DFT results

C interstitial near the SiO₂/4H-SiC(11̄00) interface, defect bonded to 1 O and 1 Si at q = +2 and to 1 O and 2 Si at q = -2, located in amorphous SiO₂ 5.1 Å from interface 2 by HSE06 (remark: one site in one model; a metastable level; includes a wider rearrangement of the stack; the defect moves or rebonds away from this site; not converged with the cell's size; this method missed its lab check; includes rebonding) → Franck–Condon level for +2 → +1 above the valence band top of 4H-SiC 3.00 eV, E_relax after vertical transition (+2 → +1) 1.84 eV, mass-weighted atomic displacement on charge capture or emission, ΔQ (+2/+1) 12.4 amu^½ Å